Calculations on trigonal TiPt<sub>3</sub>S<sub>6</sub>Te<sub>2</sub> (P3m1, #156) with rVV10 yield a frequency of the lowest Γ-point optical mode (negative values denote imaginary frequencies) of -101.1 cm⁻¹. Experiment gives unstrained CdSnAs2 (chalcopyrite, I-42d) a band gap of 0.26 eV (298 K). Calculations on chalcopyrite cadmium tin diarsenide (+3% uniaxial deformation along [110]) with HISS yield a computed minimum vertical band gap of 0.523 eV. With DFT-LDA, we obtain for TaNi2Si3 (P-4m2) (remark: doubtful: it includes the strain energy of another functional's geometry) a formation energy per atom of -0.39 eV atom⁻¹. Calculations on orthorhombic Al<sub>5</sub>P<sub>3</sub>Se<sub>3</sub> (Pmm2, #25) with MACE-MPA-0 (machine-learned potential) yield a θ<sub>D</sub> from the mean sound velocity of 372.0 K. Calculations on tetragonal TiPt<sub>2</sub> (I4/mmm, #139) with r²SCAN yield a V/N of 15.6 Å³ per atom. With HSE, we obtain for cubic Y<sub>2</sub>ZnIn (Fm-3m, #225) ((110) biaxial strain, ε<sub>∥</sub> = +1.5%, ε<sub>⊥</sub> = 0) (remark: without LO-TO splitting) a highest phonon wavenumber at q = 0 (without LO–TO splitting) of 148 cm⁻¹. Calculations on tetragonal CoNi<sub>2</sub>Ga (P4/mmm, #123) (at the lattice parameters of PtNi<sub>2</sub>Ga) with mBEEF yield a magnetic moment of 0.56 μ_B/atom. Calculations on wolframite-type nickel(II) molybdate (-2.4% uniaxial deformation along [100]) with PET-OMat-S (machine-learned potential) (remark: not the ground state) yield a frequency of the lowest Γ-point optical mode (negative values denote imaginary frequencies) of 112.2 cm⁻¹.